Computed values

We ran rev-vdW-DF2 on AlCl adsorbed on W(110) (1.14 nm² of surface per periodic cell) (remark: not checked against measurements) and found that its coverage-averaged adsorption energy at 0.9/nm², per adsorbate, negative when stable is -2.82 eV, its coverage-averaged adsorption energy at 7.0/nm², per adsorbate, negative when stable is -3.07 eV, its coverage-averaged adsorption energy at 8.8/nm², per adsorbate, negative when stable is -3.06 eV, its coverage-averaged adsorption energy at 10.5/nm², per adsorbate, negative when stable is -2.99 eV and its coverage-averaged adsorption energy at 12.3/nm², per adsorbate, negative when stable is -2.56 eV. When CCHCHCHC(ad) → CCHCHCC(ad) + H(ad) on Al/Ni-terminated NiAl(110) precovered with 8.5 × 10¹⁴ O atoms/cm² (0.94 nm² of surface per periodic cell) is calculated with harmonic transition-state theory on optB88-vdW//rev-vdW-DF2 (remark: the same calculation in rev-vdW-DF2 missed its lab check on clean surfaces' barriers; the layer rearranges into a higher form than its reference, and a lower one may exist; the surface itself rearranges), the log10 of the forward rate coefficient in s⁻¹ at 200 °C is -10.8, the log10 of the forward rate coefficient in s⁻¹ at 300 °C is -6.6, the log10 of the forward rate coefficient in s⁻¹ at 400 °C is -3.6 and the common logarithm of the rate constant of the back reaction in s⁻¹ per site, at 300 °C and unit coverages is 4.5. When GaAs (F-43m) with Cd on 6.25% of the Ga sites (1.4×10²¹ cm⁻³) (periodic array of neutral dopants, at the undoped r2SCAN lattice, no spin-orbit coupling) is calculated with HSE06 on r²SCAN geometries (remark: this method missed its lab check), the absorption-edge blueshift is 0.560 eV, the hole Drude effective mass is 0.441 m₀ and the bare plasma energy is 2.07 eV. We ran LDA + Kubo-Greenwood on PBEsol geometries on site-exchange disorder in RuAl [No. 221] (S_LRO = 0.91, versus 1 for the ordered crystal and 0 for random site occupancy, static ions, orientational average) (remark: not checked against measurements; run without spin, though such a defect may be magnetic) and found that its ρ0 is 48.7 μΩ cm. When chromium at an interstitial site in monoclinic ZrO2 (minimum-energy geometry along the jump path) is calculated with GGA-PBEsol (remark: a rival form or path lies close; not checked against measurements), the relaxation volume in charge state +3 with the Fermi level at the valence band maximum is 6.1 Å³ and the relaxation volume ΔV_rel of the +3 charge state, Fermi energy at the conduction band edge is 8.9 Å³. We ran a collision-limit estimate on ωB97M-V//PBE0-D3(BJ) on the gas-phase reaction Te(OH)2 → Te(OH) + OH (remark: not checked against measurements) and found that its upper bound on log10(k∞/s⁻¹) at 200 °C is -13.3, its upper bound on log10(k∞/s⁻¹) at 300 °C is -7.9 and its upper bound on log10(k∞/s⁻¹) at 400 °C is -4.1. We ran transition-state theory on r²SCAN+rVV10 on the reaction [C4H9S]* + MoCl5 → Cl* + [C4H9S]MoCl4 at a full inhibitor layer of butanethiol (bound by BuSH + OH* → C4H9S* + H2O; 2.7 per nm²) on amorphous TiO2 with 4.1 OH per nm² (1.46 nm² cell, gas at 10 Pa) (remark: not checked against measurements; from a constrained structure, not a true saddle; one patch of a glass that a learned potential made; the products lie above the transition state; with estimated vibrations) and found that its Ea(from adsorbed state, 400 °C) in the Arrhenius rate law is 0.20 eV, its log10 A (s⁻¹), reaction from the adsorbed state, 400 °C is 13.2, its log10 of the rate constant from the adsorbed state in s⁻¹ at 400 °C is 11.7 and its log10 of the reaction probability per impingement at T = 400 °C is 0.0. When interstitial C near the interface of SiO2 on 4H-SiC(11-20) (2.2 Å into the amorphous SiO2 from interface 1, bonded to 1 O + 1 Si at charge +2, bonded to 1 O + 2 Si at charge -2) is calculated with HSE06 (remark: one site in one model), the total spin magnetisation in charge state -1 is 1 μ_B, the shortest bond distance from the C atom, to a neighbouring O, charge state -1 is 1.315 Å, the IAO charge of the C atom, charge state -1 is -0.50 e and the Hirshfeld spin moment of the C atom carrying the most spin, charge state -1 is 0.42 μ_B. When gaseous dmbd (10 Pa in 100 Pa of N2, dmbd: 2,3-dimethylbutadiene) is calculated with unimolecular rate theory on PBE0-D3(BJ) (remark: the same calculation in ωB97M-V missed its lab check on main-group rates; faster routes may be missing), the upper bound on the total one-step unimolecular decomposition rate constant, as log10(k/s⁻¹), at 100 °C is -31.6, the upper bound on the total one-step unimolecular decomposition rate constant, as log10(k/s⁻¹), at 200 °C is -20.7, the upper bound on the total one-step unimolecular decomposition rate constant, as log10(k/s⁻¹), at 300 °C is -13.5, the upper bound on the total one-step unimolecular decomposition rate constant, as log10(k/s⁻¹), at 400 °C is -8.5 and the conservative (lower-bound) decomposition temperature, total one-step unimolecular rate of 0.01 s⁻¹ is 600 °C. When N_O with added H near the a-HfO2/a-InGaZn4O7 interface (2.7 Å into the a-InGaZn4O7 from interface 1) is calculated with HISS (remark: one site in one model; a metastable level in HSE06; the glass itself may hold the carrier; the passivant doesn't stay bonded at the defect; includes a wider rearrangement of the stack; its depth differs with its charge; the same calculation in HSE06 missed its lab check), the Fermi level above the amorphous InGaZn4O7 VBM at which charge states +4 and +3 have equal formation energy is 2.56 eV and the Fermi level above the amorphous InGaZn4O7 VBM at which charge states +3 and +2 have equal formation energy is 2.80 eV. We ran RPBE//rev-vdW-DF2 on the reaction TaH2Cp2* → TaH2(Cp)* + (Cp)* on Si-terminated TaSi2(10-12) (remark: this method puts whole depositions too far uphill; the surface itself rearranges) and found that its surface reaction energy ΔE, each adsorbate in its own cell is -0.54 eV. When gaseous Ti(OtBu)⁻ (triplet, anion of: (tert-butoxo)titanium) is calculated with B2GP-PLYP-D3(BJ)//ωB97X-D3(BJ) (remark: the singlet is spin-contaminated, so the true gap is probably about twice this), the S–T gap E_singlet − E_triplet (without ZPVE) is 0.44 eV.